Calculated properties

Formula	System	Method	Remark	Result
amorphous Ga-Zn-O with Ga:Zn = 1:5	Zn atom (with a share of the trapped electrons; neighbours O at 1.95 and 1.96 Å; H at 2.00 Å; nearest metal Zn at 2.46 Å; 1.44 Å from the defect) at an O vacancy holding one H (charge -1; as H on metal; the missing O was bonded to 4 Zn; nearest metals Zn at 1.4 Å, Zn at 1.6 Å, Zn at 1.8 Å, Zn at 2.2 Å and Zn at 3.6 Å)	LAK on r²SCAN geometries	such values missed their lab check; a learned potential made the glass; metals trap two of the electrons, and in HSE06 such forms are almost never as stable as charge +1	QCC C_Q for Zn-67 30.6 MHz; quadrupole asymmetry parameter η 0.59
In-Ga-Zn oxide (amorphous, 1:1:2 metal atomic ratio)	Zn atom (bonded to 4 O and 1 H; to 4 O without the defect; 2.00 Å from the defect) at an O vacancy holding two H (charge 0; as two H on metals; the missing O was bonded to 3 In and 1 Zn; nearest metals In at 2.1 Å, Zn at 2.3 Å, In at 2.5 Å, In at 2.6 Å and Zn at 3.4 Å)	LAK on r²SCAN geometries	such values missed their lab check; a learned potential made the glass; includes a lasting rearrangement of the glass	QCC C_Q for Zn-67 25.2 MHz
amorphous InGaZnO4 cooled from the melt at 270 K/ps	Zn atom (bonded to 4 O at 1.92 to 2.09 Å), defect-free, quenched sample 2	DFT (r2SCAN)	such values missed their lab check; a learned potential made the glass; the sign means little, as η is near 1	QCC C_Q for Zn-67 23.2 MHz; quadrupole asymmetry parameter η 0.98
In-Ga-Zn oxide (amorphous, 5:1:3 metal atomic ratio)	Zn atom (bonded to 4 O; to 5 O without the defect; 3.63 Å from the defect) at interstitial H (charge -1; as a hydroxyl; nearest metals Zn at 2.6 Å, In at 2.6 Å, Zn at 3.0 Å, In at 3.0 Å and In at 3.2 Å)	LAK on r²SCAN geometries	such values missed their lab check; a learned potential made the glass; it may ionize in a larger cell; metals trap two of the electrons, and in HSE06 such forms are almost never as stable as charge +1; includes a lasting rearrangement of the glass	QCC C_Q for Zn-67 29.3 MHz
In-Ga-Zn oxide (amorphous, 1:2:1 metal atomic ratio)	Zn atom (bonded to 5 O; 3.06 Å from the defect) at interstitial H (charge -1; as H on metal; nearest metals Zn at 1.7 Å, Ga at 1.9 Å, Ga at 2.5 Å, Ga at 2.8 Å and Zn at 3.1 Å)	DFT (r2SCAN)	such values missed their lab check; a learned potential made the glass; usually not the lowest form at this charge; includes a lasting rearrangement of the glass	QCC C_Q for Zn-67 -18.6 MHz; quadrupole asymmetry parameter η 0.43
In-Ga-Zn oxide (amorphous, 4:1:1 metal atomic ratio)	Zn atom (neighbours O at 1.92, 2.07, 2.10 and 2.22 Å; H at 1.76 Å; nearest metal In at 2.78 Å; 1.64 Å from the defect) at an O vacancy holding one H (charge -1; as H on metal; the missing O was bonded to 3 In and 1 Zn; nearest metals Zn at 1.6 Å, In at 2.1 Å, In at 2.2 Å, In at 3.6 Å and In at 3.7 Å)	LAK on r²SCAN geometries	such values missed their lab check; a learned potential made the glass; it may ionize in a larger cell; metals trap two of the electrons, and in HSE06 such forms are almost never as stable as charge +1; includes a lasting rearrangement of the glass	QCC C_Q for Zn-67 33.1 MHz; quadrupole asymmetry parameter η 0.30
amorphous In-Ga-Zn oxide (In:Ga:Zn = 1:1:4)	Zn atom (bonded to 4 O; 3.82 Å from the defect) at interstitial H (charge -1; as a hydroxyl; nearest metals Zn at 2.2 Å, Zn at 2.4 Å, Zn at 2.4 Å, Ga at 2.6 Å and In at 2.9 Å)	DFT (r2SCAN)	such values missed their lab check; a learned potential made the glass; it may ionize in a larger cell; metals trap two of the electrons, and in HSE06 such forms are almost never as stable as charge +1; the sign means little, as η is near 1	QCC C_Q for Zn-67 23.7 MHz; quadrupole asymmetry parameter η 0.94
In-Ga-Zn oxide (amorphous, 1:3:2 metal atomic ratio)	Zn atom (bonded to 4 O; 3.38 Å from the defect) at interstitial H (charge -1; as H on metal; nearest metals Ga at 1.6 Å, Ga at 2.5 Å, Zn at 2.8 Å, Zn at 2.9 Å and Zn at 3.4 Å)	DFT (r2SCAN)	such values missed their lab check; a learned potential made the glass; usually not the lowest form at this charge; includes a lasting rearrangement of the glass	QCC C_Q for Zn-67 -18.2 MHz; quadrupole asymmetry parameter η 0.88
amorphous Ga-Zn-O with Ga:Zn = 1:2	Zn atom (bonded to 5 O; 2.71 Å from the defect) at interstitial H (charge -1; as a hydroxyl; nearest metals Zn at 2.4 Å, Ga at 2.4 Å, Zn at 2.4 Å, Zn at 2.7 Å and Zn at 2.7 Å)	LAK on r²SCAN geometries	such values missed their lab check; a learned potential made the glass; metals trap two of the electrons, and in HSE06 such forms are almost never as stable as charge +1	QCC C_Q for Zn-67 24.5 MHz
amorphous In-Ga-Zn oxide (In:Ga:Zn = 2:3:1)	Zn atom (bonded to 4 O; 3.53 Å from the defect) at an O vacancy holding one H (charge -1; as H on metal; the missing O was bonded to 1 In and 2 Ga; nearest metals Ga at 2.0 Å, In at 2.1 Å, Ga at 2.2 Å, Ga at 2.6 Å and Ga at 3.4 Å)	DFT (r2SCAN)	such values missed their lab check; a learned potential made the glass; it may ionize in a larger cell; metals trap two of the electrons, and in HSE06 such forms are almost never as stable as charge +1; the sign means little, as η is near 1	QCC C_Q for Zn-67 19.7 MHz; quadrupole asymmetry parameter η 0.95
In-Ga-Zn oxide (amorphous, 4:2:3 metal atomic ratio)	Zn atom (neighbours O at 1.95, 1.99, 2.01 and 2.19 Å; nearest metal Zn at 2.77 Å; 2.56 Å from the defect) at an O vacancy (charge +2; the missing O was bonded to 2 In, 1 Ga and 1 Zn; nearest metals Ga at 2.0 Å, In at 2.1 Å, In at 2.5 Å, Zn at 2.6 Å and Zn at 3.2 Å)	HSE06 on r²SCAN geometries	such values missed their lab check; a learned potential made the glass	QCC C_Q for Zn-67 32.8 MHz; quadrupole asymmetry parameter η 0.56
amorphous In-Zn-O with In:Zn = 1:5	Zn atom (bonded to 4 O; 3.82 Å from the defect) at an O vacancy (charge 0; the missing O was bonded to 3 In; nearest metals In at 1.8 Å, In at 1.9 Å, In at 2.3 Å, Zn at 3.1 Å and Zn at 3.2 Å)	HSE06 on r²SCAN geometries	such values missed their lab check; a learned potential made the glass	QCC C_Q for Zn-67 24.4 MHz
amorphous In-Zn oxide (In:Zn = 1:3)	Zn atom (bonded to 4 O; 2.38 Å from the defect) at interstitial H (charge -1; as a hydroxyl; nearest metals Zn at 2.4 Å, Zn at 2.5 Å, Zn at 2.6 Å, Zn at 2.6 Å and Zn at 2.7 Å)	DFT (r2SCAN)	such values missed their lab check; a learned potential made the glass; it may ionize in a larger cell; metals trap two of the electrons, and in HSE06 such forms are almost never as stable as charge +1	QCC C_Q for Zn-67 -21.1 MHz; quadrupole asymmetry parameter η 0.72
amorphous In-Zn-O with In:Zn = 1:1	Zn atom (bonded to 4 O; 3.44 Å from the defect) at interstitial H (charge +1; as a hydroxyl; nearest metals In at 2.3 Å, Zn at 2.5 Å, In at 2.6 Å, In at 2.6 Å and In at 2.9 Å)	HSE06 on r²SCAN geometries	such values missed their lab check; a learned potential made the glass	QCC C_Q for Zn-67 32.9 MHz
In-Ga-Zn oxide (amorphous, 5:1:6 metal atomic ratio)	Zn atom (bonded to 4 O; 2.27 Å from the defect) at an O vacancy holding two H (charge +2; as one H on metal and a hydroxyl; the missing O was bonded to 1 In and 3 Zn; nearest metals Zn at 1.8 Å, In at 2.0 Å, Zn at 2.4 Å, Zn at 2.4 Å and In at 3.6 Å)	HSE06 on r²SCAN geometries	such values missed their lab check; a learned potential made the glass; includes a lasting rearrangement of the glass; the sign means little, as η is near 1	QCC C_Q for Zn-67 14.2 MHz
In-Ga-Zn oxide (amorphous, 2:1:1 metal atomic ratio)	Zn atom (bonded to 4 O; 3.32 Å from the defect) at interstitial H (charge -1; as H on metal; nearest metals Zn at 1.6 Å, Ga at 1.8 Å, In at 3.0 Å, In at 3.2 Å and Zn at 3.3 Å)	HSE06 on r²SCAN geometries	such values missed their lab check; a learned potential made the glass; usually not the lowest form at this charge	QCC C_Q for Zn-67 -19.0 MHz
amorphous In-Ga-Zn oxide (In:Ga:Zn = 1:3:6)	Zn atom (bonded to 4 O; 3.78 Å from the defect) at interstitial H (charge +1; as a hydroxyl; nearest metals Ga at 2.4 Å, Zn at 2.4 Å, Zn at 2.6 Å, Ga at 3.2 Å and Zn at 3.4 Å)	DFT (r2SCAN)	such values missed their lab check; a learned potential made the glass	QCC C_Q for Zn-67 22.6 MHz; quadrupole asymmetry parameter η 0.59
amorphous In-Ga-Zn oxide (In:Ga:Zn = 2:2:1)	Zn atom (bonded to 4 O at 1.95 to 2.02 Å), defect-free, quenched sample 7	LAK on r²SCAN geometries	such values missed their lab check; a learned potential made the glass	QCC C_Q for Zn-67 -11.4 MHz
In-Ga-Zn oxide (amorphous, 2:1:3 metal atomic ratio)	Zn atom (bonded to 4 O; to 5 O without the defect; 3.89 Å from the defect) at an O vacancy holding one H (charge +1; as H on metal; the missing O was bonded to 1 In and 2 Zn; nearest metals Zn at 2.0 Å, Zn at 2.2 Å, In at 2.5 Å, Zn at 3.0 Å and In at 3.1 Å)	DFT (r2SCAN)	such values missed their lab check; a learned potential made the glass	QCC C_Q for Zn-67 -17.2 MHz; quadrupole asymmetry parameter η 0.37
amorphous In-Zn-O with In:Zn = 1:2	Zn atom (bonded to 4 O; 3.03 Å from the defect) at an O vacancy (charge +2; the missing O was bonded to 4 In; nearest metals In at 2.4 Å, In at 2.4 Å, In at 2.5 Å, In at 2.7 Å and Zn at 3.0 Å)	DFT (r2SCAN)	such values missed their lab check; a learned potential made the glass; the structure isn't a minimum in HSE06	QCC C_Q for Zn-67 -28.3 MHz; quadrupole asymmetry parameter η 0.69
In-Ga-Zn oxide (amorphous, 2:1:2 metal atomic ratio)	Zn atom (bonded to 4 O; 2.27 Å from the defect) at interstitial H (charge -1; as H on metal; nearest metals Zn at 1.5 Å, Zn at 1.9 Å, Zn at 2.3 Å, In at 2.7 Å and Zn at 3.3 Å)	LAK on r²SCAN geometries	such values missed their lab check; a learned potential made the glass; usually not the lowest form at this charge; includes a lasting rearrangement of the glass	QCC C_Q for Zn-67 25.2 MHz
In-Ga-Zn oxide (amorphous, 3:1:2 metal atomic ratio)	Zn atom (bonded to 4 O; 2.38 Å from the defect) at interstitial H (charge -1; as a hydroxyl; nearest metals Zn at 2.4 Å, Zn at 2.4 Å, Zn at 2.6 Å, In at 2.6 Å and In at 2.7 Å)	HSE06 on r²SCAN geometries	such values missed their lab check; a learned potential made the glass; it may ionize in a larger cell; metals trap two of the electrons, and in HSE06 such forms are almost never as stable as charge +1	QCC C_Q for Zn-67 11.4 MHz
In-Ga-Zn oxide (amorphous, 10:1:1 metal atomic ratio)	Zn atom (bonded to 4 O; 2.93 Å from the defect) at interstitial H (charge -1; as a hydroxyl; nearest metals In at 2.5 Å, In at 2.8 Å, In at 2.8 Å, Ga at 2.8 Å and Zn at 2.9 Å)	HSE06 on r²SCAN geometries	such values missed their lab check; a learned potential made the glass; it may ionize in a larger cell; metals trap two of the electrons, and in HSE06 such forms are almost never as stable as charge +1; includes a lasting rearrangement of the glass	QCC C_Q for Zn-67 -17.7 MHz